First-principles data

Q: What does PBEsol give for Zn(Fe) in Hf₅FeSb₂ (space group C2/c) (1 out of 4)?
A: The substitutional energy is 0.31 eV.

Q: What does LDA give for Na(In) in InGaZnO₄ (space group R3m) (1 out of 7) (remark: doubtful: it includes the strain energy of another functional's geometry)?
A: The substitutional energy is 4.00 eV.

Q: What does r2SCAN+SOC give for Sc(Hf) in Ti₂Hf₂MoC₅ (space group R3̄m) (1 out of 8) (remark: doubtful: it includes the strain energy of another functional's geometry)?
A: The substitutional energy is 0.41 eV.

Q: What does PBEsol give for As substituting for Ge in TaNbGe (space group Pnma) (1 in 8)?
A: The substitutional energy is -0.13 eV.

Task: estimate the HSE06 result for Ir(Ru) in La₂RuCo₃ (space group P6₃/mmc) (1 out of 6).
Answer: substitutional energy -0.95 eV

Task: estimate the PBEsol result for Be(Ni) in L12 Ni₃Ge (1 out of 24).
Answer: substitutional energy -0.11 eV

Task: estimate the HSE06 result for O(N) in W₂N (space group P6₃/mmc) (1 out of 8).
Answer: substitutional energy -0.36 eV

Q: What does PET-OMat-S (machine-learned potential) give for Ca substituting for Sc in CrB-type ScSi (space group Cmcm) (1 in 14)?
A: The substitutional energy is 1.19 eV.